We ran DFT-r2SCAN on the (010) surface of eta-AuSn4 (space group Ccce) (5.9 Å film) and found that its mean nearest-neighbour distance is 2.832 angstrom, its slab thickness between the outermost nuclei is 2.860 angstrom and its shortest nearest-neighbor distance is 2.832 angstrom.
We ran HSE12 on rhombohedral ScYN2 (space group R-3m) and found that its theoretical min. direct gap is 2.065 eV.
We ran rVV10 on a substitutional Ta impurity at the Ti site (Ta_Ti) in monoclinic ordered Hf0.5Ti0.5Se2 (space group P2/m) (1 of 4 replaced) and found that its DOS near E_F (about ±0.4 eV) is 0.382 states/eV per atom.
We ran DFT-r2SCAN on Cd substituting for Pb (6-fold site) in Pb3O4 (space group P42/mbc) (1 in 12) and found that its energy of substitution is 2.09 eV.
We ran r²SCAN+SOC on tetragonal Al2La3Mg (space group P4/mmm) and found that its DOS near E_F (about ±0.2 eV) is 0.675 states/eV per atom.
When a neutral Mg antisite on the Ag site (Mg_Ag) in rhombohedral Ag3Mg4 (space group R-3) (supercell of 28 atoms, under silver-rich conditions) is calculated with DFT-HSE06 (remark: doubtful: it includes the strain energy of another functional's geometry), the defect formation enthalpy ΔH_f is 0.92 eV.
We ran optPBE-vdW on orthorhombic Cu2BeGeSe4 (space group Amm2) and found that its volume is 21.4 Å^3/atom.
When a substitutional Hf impurity at the Sc site (Hf_Sc) in rhombohedral InZnPd4Sc2 (space group R-3m) (1 of 8 replaced) is calculated with DFT-HSE06, the DOS near E_F (about ±0.4 eV) is 0.412 states/eV per atom.
When orthorhombic In5AuPd6 (space group Immm) is calculated with vdW-DF2, the DOS near E_F (about ±0.4 eV) is 0.373 states/eV per atom.
When a neutral Ag antisite on the Au site (Ag_Au) (8-fold site) in monoclinic Ag2Au9Sr3 (space group C2/m) (28-atom host supercell, chemical potentials taken from the elemental phases) is calculated with DFT-PBEsol, the defect formation enthalpy ΔH_f is 0.27 eV.
When tetragonal InPd12Zr3 (space group P4/mmm) is calculated with DFT-r2SCAN, the DOS near E_F (about ±0.4 eV) is 0.154 states/eV per atom.
When Mg2Y2Rh4Sn3Si (space group Cm) is calculated with DFT-PBEsol, the DOS near E_F (about ±0.4 eV) is 0.486 states/eV per atom and the mixing energy relative to MgYRh2Sn2 and MgYRh2Si2 in the P-3m1 structure is 0.681 meV atom⁻¹.